First-principles data

[RPBE on rescaled r2SCAN geometries] CuAl2 (space group I4/mcm), unsupported nanowire of diameter 0.48 nm with its axis along [001], made, 6 atoms per unit cell, composition Al4Cu2, T = 300 K, transport along the wire axis (remark: not checked against measurements; gapped, so only thermal carriers conduct and the value is very unsure): ballistic conductance = 1.01 G₀, Sharvin conductance per unit cross section G_Sh/A = 0.417 ×10¹⁵ S/m², ballistic conductance per unit area relative to bulk = 0.369, ratio of electrical conductivity to that of the bulk for a common constant relaxation time = 0.185
[PBEsol + Landauer transport] TaN (21-33) twin boundary (WC type) (remark: the same calculation in r2SCAN missed its lab check on pure metals' clean boundaries; a lower structure may exist; sensitive to the cell, as the crystal has few channels): areal resistance = 51.2 fΩ m², R̄ = 67.0 %, Landauer conductance per unit area = 0.01308 ×10¹⁵ S/m²
[r2SCAN meta-GGA] Si (space group Fd-3m), ordered alloy formed by replacing 1 out of every 32 Si atoms with Sn, charge-neutral Si31Sn cell with I-43m symmetry, sheared on the (111) plane in the [11-2] direction, remaining stresses relaxed to zero: strain energy at 42% shear strain = 365.0 meV atom⁻¹
[r2SCAN meta-GGA] diamond-cubic Ge (space group Fd-3m), gold on a lattice site, total magnetic moment 0 μB for q = -1 and 1 μB for q = -2 (remark: the spin is unsure; one charge would lose its carrier to a band; such barriers missed their lab check, and real ones can be far lower): ΔE_b for electron capture, q = -1 (classical, from potential energy curves along the configuration coordinate) = 0.05 eV, electron capture barrier from Marcus theory (initial charge state -1) = 0.05 eV, activation barrier for capture of a hole at charge -2, Marcus model = 0.82 eV
[a mean-field microkinetic model on RPBE//rev-vdW-DF2 (worse than guessing on published processes)] Ru growth on Ru(0001) by thermal ALD, half-cycle A: RuF5, half-cycle B: NH3, doses: 10 Pa for 2 s then 100 Pa for 10 s, with 5 s purges (remark: this model missed its lab check; etching; that may be false, as this functional puts deposition too far uphill; etching may be this functional's error): net Ru growth per cycle at 400 °C = -0.53 atoms/nm²
[RPBE ΔSCF on r2SCAN+rVV10 geometries] Mo(110), with half a layer of O in threefold hollows (2×1), surface O atom (bonded to 3 Mo, and to Hf of the adsorbate; 0.2 Å above the adsorbate-free surface's top heavy atom; one of 2 alike) beside reacted HfCl4 (split into Cl3Hf (on Mo and O) and Cl (on Mo)), coverage 0.89 per nm² (remark: its lab check passed, but had no case like this; other products may be lower): O 1s core-level binding energy (CLBE, Fermi-level reference, aligned to one measured peak) = 530.94 eV
[DFT (PBEsol)] anatase-phase TiO2 with 1 Ga substituted for Ti and 1 Li inserted interstitially in a cell of 8 formula units, space group P222, fully optimized lattice, most stable atomic arrangement found (remark: not checked against measurements): frequency of the lowest optical mode at Γ in the 25-atom cell without LO-TO splitting = 62 1/cm, max. optical phonon freq. at Γ (25-atom cell, no NAC) = 796 1/cm
[r2SCAN+rVV10] α-cristobalite SiO2(101) surface with a single-silanol density of 4.9 nm⁻², reaction Hf-O-H* + ZrCl4 → Hf-O-ZrCl3* + HCl (next cycle's ligand exchange; following O-H* + HfCl4 → O-HfCl3* + HCl and then O-HfCl3* + H2O → O-HfCl2(OH)* + HCl and then O-HfCl2(OH)* + H2O → O-HfCl(OH)2* + HCl and then O-HfCl(OH)2* + H2O → O-Hf(OH)3* + HCl; the grafted Hf is bonded to one O and one OH of the surface), surface cell area 1.63 nm²: transition-state interatomic distance of the H–Cl bond made in the reaction = 1.33 angstrom, transition-state interatomic distance of the Zr–O bond made in the reaction = 2.00 angstrom, TS bond length of the O–H bond that is cleaved = 1.70 angstrom, TS bond length of the Zr–Cl bond that is cleaved = 2.89 angstrom, lower bound on the imaginary mode frequency at the first-order saddle point = 60 1/cm
[transition-state theory on r2SCAN+rVV10] a-Al2O3 with a surface OH coverage of 7.2 per nm², reaction O-H* + MoCl5 → O-MoCl4* + HCl at a full inhibitor layer of trichloro(propyl)silane (bound by Si(nPr)Cl3 + H* → SiC3H7Cl2* + HCl; 2.7 per nm²), surface cell area 1.11 nm², p = 10 Pa (remark: not checked against measurements; one patch of a glass that a learned potential made; the slab has a lower form; with estimated vibrations): log10 of the net turnover frequency in s⁻¹ at 250 °C, neglecting competing reactions = -6.0, log10 of the net turnover frequency in s⁻¹ at 400 °C, neglecting competing reactions = -4.9, log10 of the net turnover frequency in s⁻¹ at 550 °C, neglecting competing reactions = -4.2
[B2GP-PLYP-D3(BJ)//ωB97X-D3(BJ)] splitting of a free GeFCl2 molecule into neutral GeCl2 and F fragments (remark: not checked against measurements): BDE at 0 K = 3.16 eV
[PBE0-D3(BJ)] gas-phase reaction TaCl4(dmp) → TaCl4 + dmp, dmp: 3-dimethylaminopropyl (remark: not checked against measurements): ΔH_diss(298 K) of the bond = 293.8 kJ mol⁻¹, entropy of reaction at 298 K and 1 bar = 238 J/(mol K)
[transition-state theory on r2SCAN+rVV10] pristine Co(0001), tetrakis(dimethylamido)hafnium adsorbed on a full inhibitor layer of 3-hexyne (bound by hexyne → C6H9* + ½ H2; 3.4 per nm²), less one molecule per cell,, surface cell area 1.47 nm², p = 10 Pa (remark: not checked against measurements; with estimated vibrations): base-10 logarithm of the equilibrium fractional coverage of the intact adsorbate at 250 °C, without reactions = -7.5
[rev-vdW-DF2] CHCHCHCHCH* → CHCHCHCCH* + H* on the Si-terminated (10-11) surface of hexagonal MoSi2 (remark: not checked against measurements): ΔE_rxn (species adsorbed separately) = -0.25 eV
[harmonic transition-state theory on r2SCAN+rVV10//rev-vdW-DF2] reaction Zr(N(CH3)2)* → Zr(CH3NCH2)* + H* on Si-terminated ZrSi2(021) (axes c < a < b) (remark: the same calculation in rev-vdW-DF2 missed its lab check on barriers; the barrier may be too low, as DFT didn't follow the whole path): decadic logarithm of the forward rate coefficient in s⁻¹ at 200 °C = 3.1, decadic logarithm of the forward rate coefficient in s⁻¹ at 300 °C = 4.7, decadic logarithm of the forward rate coefficient in s⁻¹ at 400 °C = 5.8, log10(k_rev/s⁻¹) at 300 °C, per site at unit coverages = 6.5
[r2SCAN meta-GGA] amorphous InGaZnO4 of low density (4.75 g/cm³), Zn atom (bonded to 4 O; 3.67 Å from the defect) at an O vacancy (charge +2; the missing O was bonded to 1 In and 1 Ga; nearest metals In at 2.4 Å, Ga at 2.5 Å, In at 3.0 Å, Ga at 3.3 Å and Zn at 3.3 Å) (remark: such values missed their lab check; a learned potential made the glass; includes a lasting rearrangement of the glass): C_Q(⁶⁷Zn) = 19.0 MHz, asymmetry parameter of the nuclear quadrupole interaction = 0.39
[CCSD(T)//PBE0-D3(BJ)] the gas-phase reaction Hf(nBu)(NMe2)3 → Hf(NMe2)3 + nBu (remark: not checked against measurements): ΔH_diss(298 K) of the bond = 316.5 kJ mol⁻¹
[B3LYP-D4/C-PCM] SiGe cluster model GeH(SiH3)(OH)-SiH3 in the intermediate state of its Ge–Si bond-breaking reaction with F⁻ in water, 3 further explicit waters, etchant at 1 mol/L, direct path with no adduct; at this point: with the bond broken and a new group on the center: Ge-Si bond distance (bond to the leaving group) = 4.192 angstrom, internuclear separation R(Ge–F) of the new bond = 1.825 angstrom, angle subtended at the central atom by the added group and the leaving group = 101 °
[optB88-vdW//r2SCAN+rVV10] hydroxylated m-ZrO2(-111), bridging OH coverage 4.5 nm⁻², reaction [C2H5O]* + HfCl4 → Cl* + [C2H5O]HfCl3 at a full inhibitor layer of ethanol (bound by EtOH + OH* → C2H5O* + H2O; 4.5 per nm²), less one molecule per cell,, 1.33 nm² surface unit cell (remark: not checked against measurements): overall energy change of reaction from isolated reactants to isolated products = -0.10 eV
[ωB97M(2)//PBE0-D3(BJ)] gas-phase reaction AlEt2Cl → AlHEtCl + C2H4 (remark: the same calculation in ωB97M-V missed its lab check): one-step activation enthalpy at 298 K = 144.3 kJ mol⁻¹
[r2SCAN+rVV10] perovskite phase of CaTiO3, (001) film at +2% biaxial strain, space group Pmn21, pseudocubic axes a ≤ b (remark: this method missed its lab check; the cell is polar, so this may be a frozen ferroelectric's response; r2SCAN+rVV10 missed a lab check of how strain shifts anatase's soft mode): soft-mode frequency along the a axis = 124 1/cm, soft-mode frequency along the b axis = 124 1/cm, c-axis soft-mode frequency = 147 1/cm, soft-mode share of the a-axis lattice permittivity = 0.11, b-axis soft-mode contribution normalized to the b-axis ionic dielectric constant = 0.11, fractional soft-mode contribution to ε_ion along c = 0.18
[PBEsol (partly with r2SCAN force constants) + T-matrix and Boltzmann transport] 3C-SiC (space group F-43m), Mg on C's site, charge +4, Mg relaxed off the site, like an interstitial beside a vacancy, no free-carrier scattering, 1e20 defects/cm³ (remark: the same calculation in r2SCAN missed its lab check on dopants that give free carriers; from a small supercell, whose images affect the defect strongly): mode-averaged phonon scattering rate at 2 THz due solely to defect-induced mass disorder = 0.015 ns⁻¹, mode-averaged phonon scattering rate at 3 THz due solely to defect-induced mass disorder = 0.082 ns⁻¹, mode-averaged phonon scattering rate at 4 THz due solely to defect-induced mass disorder = 0.29 ns⁻¹, mode-averaged phonon scattering rate at 6 THz due solely to defect-induced mass disorder = 2.2 ns⁻¹, mode-averaged phonon scattering rate at 8 THz due solely to defect-induced mass disorder = 11 ns⁻¹, mode-averaged phonon scattering rate at 12 THz due solely to defect-induced mass disorder = 6.4 ns⁻¹
[LC-ωPBE-D3(BJ)/SMD//B3LYP-D4] In–N bond cleavage in In(OH)2(H2O)-NHIn(OH)2(H2O) (a cluster model of InN) by F⁻ in aqueous solution, pathway with the entering group first bound to the metal, at 1 M etchant with 3 more explicit waters (remark: this method missed its lab check; includes the metal's uptake of water; the metal may hold too few waters; forms with a further bridge, which can be much lower, were left out): Gibbs free energy of the reactant complex relative to the separated reactants at 25 °C = -3.0 kJ mol⁻¹, Gibbs free energy change at 25 °C from the separated reactants to transition state 1 (In-F bond-forming step) = 22.1 kJ mol⁻¹, ΔG(INT) relative to isolated reactants (bond unbroken, new metal-bound group other than H₂O, T = 25 °C) = -23.8 kJ mol⁻¹, Gibbs free energy change ΔG on going from the separated reactants to the second TS (In–N scission) at 25 °C = 48.8 kJ mol⁻¹, relative Gibbs energy of the post-reaction complex (25 °C, separated reactants as zero) = -3.0 kJ mol⁻¹
[ωB97M-V//PBE0-D3(BJ)] gas-phase reaction AlH2(OMe) → AlH + MeOH (remark: not checked against measurements): one-step activation enthalpy at 298 K = 295.3 kJ mol⁻¹, Δ‡G (one step, 298 K, 1 bar) = 293 kJ mol⁻¹, Δ‡G (one step, 500 K, 1 bar) = 292 kJ mol⁻¹, Δ‡G (one step, 700 K, 1 bar) = 291 kJ mol⁻¹
[HSE06 hybrid DFT] beta-Ga2O3 (space group C2/m), complex of hafnium replacing gallium and a gallium vacancy defect, lowest-energy structure on the migration pathway (remark: depends on the cell's size; not checked against measurements): P_min (q = -2, E_F at VBM), lowest principal value of the elastic dipole tensor P_ij (P > 0 for expansion) = 1.8 eV, elastic dipole tensor, middle principal component, q = -2, E_F at VBM, positive if the defect expands the lattice = 10.0 eV, P_max(q = -2, E_F = E_VBM), largest eigenvalue of the elastic dipole tensor (positive = expansion) = 18.4 eV